Simulation summary

| Crystal | Symmetry | Theory | ΔE_mix vs. Pm-3m RbMgCl3 and Pm-3m CsMgCl3 [meV per atom] |
|---|---|---|---|
| CsRbMg2Cl6 | Fm-3m | rev-vdW-DF2 | 1.563 |